When HfZrTaNbSe8 (P2/m) (1 + 1 superlattice) is calculated with LDA, the density of states within about 0.4 eV of the Fermi level is 0.443 states/eV per atom.

We ran PBE on Cd2Hg2S2TeSe (Pm, #6) (superlattice with 1/1 periodicity) and found that its calculated band gap is 0.00 eV.

We ran PBE on BaSrCa2N2Cl2 (R3m, #160) (superlattice with 1/1 periodicity) (remark: doubtful) and found that its hole mass (harmonic mean over directions) is 3.955 m_e.

When the Co-Ni-Cu-Al compound CoNiCu2Al4 (P4/mmm, #123) (superlattice with 1/1 periodicity) is calculated with PET-OMat-S (machine-learned potential), the bulk modulus is 138 GPa.